* monoclinic C$_{14}$H$_{13}$NOS (space group P2$_{1}$): r²SCAN+rVV10 ⟨q$_{Bader}$⟩(C) 0.06 e, ⟨q$_{Bader}$⟩(H) 0.10 e, ⟨q$_{Bader}$⟩(O) -1.16 e, ⟨q$_{Bader}$⟩(N) -1.27 e, ⟨q$_{Bader}$⟩(S) 0.29 e
* triclinic C$_{6}$H$_{13}$Cl$_{2}$NO$_{2}$PtS (space group P-1): r²SCAN+rVV10 N 2p electron count per atom (filled states) 3.3, centre of gravity of the occupied N 2p states with respect to the top of the valence band -6.41 eV, H 1s electron count per atom (filled states) 0.6, centre of gravity of the occupied H 1s states with respect to the top of the valence band -5.39 eV, Pt 5d electron count per atom (filled states) 8.6, centre of gravity of the occupied Pt 5d states with respect to the top of the valence band -1.74 eV
* monoclinic Ca$_{3}$IrGa$_{3}$ (space group C2/m): r2SCAN meta-GGA first-neighbor distance r(Ir–Ga) 2.48 angstrom, nearest-neighbour spacing d(Ga–Ga) 2.56 angstrom, first-neighbor distance r(Ca–Ga) 3.04 angstrom
* NiAuZn6 (space group C2/m): r2SCAN meta-GGA Ni 3d electron count per atom (filled states) 9.1, occupied Ni 3d band center relative to the Fermi level -1.53 eV, Au 5d electron count per atom (filled states) 9.8, occupied Au 5d band center relative to the Fermi level -5.34 eV, Zn 3d electron count per atom (filled states) 10, occupied Zn 3d band center relative to the Fermi level -7.80 eV
* trigonal ordered MgSe$_{0.5}$S$_{0.5}$ (space group P3m1): r2SCAN meta-GGA splitting of the top two valence bands 0.00 eV
* tetragonal RbOsIrP$_{2}$ (space group I-4m2): HSE06 hybrid DFT computed band-gap energy (incl. SOC) 0.00 eV
* orthorhombic SrPtAl$_{3}$ (space group Pnma): r2SCAN meta-GGA absorption cross section per particle volume (C$_{abs}$/V) for a small sphere immersed in water, 400 to 700 nm 17 μm²/μm³, absorption cross section per particle volume (C$_{abs}$/V) for a small sphere immersed in water, 700 to 1350 nm 6.6 μm²/μm³
* tetragonal CaIrSn$_{5}$ (space group P4/mmm): r2SCAN meta-GGA color coordinate L* 82, CIE a* 1, b* -2, chroma (C*$_{ab}$) 2
* cubic YRhGa$_{3}$ (space group Pm-3m): r2SCAN meta-GGA C$_{11}$ 179 GPa, C$_{12}$ 83.0 GPa, C$_{44}$ 67.4 GPa
* triclinic Ti$_{3}$Nb$_{4}$V$_{2}$ (space group P-1): r2SCAN meta-GGA 3d-projected local density of states at the Fermi level per eV per titanium atom 1.35, 4d-projected local density of states at the Fermi level per eV per niobium atom 1.02, 3d-projected local density of states at the Fermi level per eV per vanadium atom 0.96
* NH4CdPO4·H2O (space group Pnma): r²SCAN+SOC VB spin splitting 0.00 meV, spin-splitting coefficient α$_{VB}$ 0.00 eV Å, magnitude of the conduction-band spin splitting 0.00 meV, k-linear conduction-band spin-splitting coefficient 0.00 eV Å
* trigonal InPuVCl$_{6}$ (space group P-31c): HSE06 hybrid DFT computed energy band gap 2.6 eV
* triclinic Ce$_{5}$C$_{2}$Cl$_{9}$ (space group P-1): r²SCAN+U hole effective mass at 8 degrees from the crystallographic c direction 7.4 m_0, effective mass of holes at 15° to the ac-plane normal 37 m_0
* tetragonal Ga$_{2}$Al$_{2}$Sn (space group P4/mbm): r2SCAN meta-GGA mean Bader atomic volume of gallium 20.6 Å3, mean Bader atomic volume of aluminum 14.6 Å3, mean Bader atomic volume of tin 25.0 Å3
* orthorhombic ScInSn (space group Cmcm): r2SCAN meta-GGA C$_{44}$ 29.1 GPa, C$_{55}$ 66.4 GPa, C$_{66}$ 42.7 GPa
* tetragonal La$_{2}$IrPdAg (space group P4/nmm): r2SCAN meta-GGA 5d-projected local density of states at the Fermi level per eV per lanthanum atom 0.40, 4f-projected local density of states at the Fermi level per eV per lanthanum atom 0.041, 5d-projected local density of states at the Fermi level per eV per iridium atom 0.093, 4d-projected local density of states at the Fermi level per eV per palladium atom 0.073, 4d-projected local density of states at the Fermi level per eV per silver atom 0.027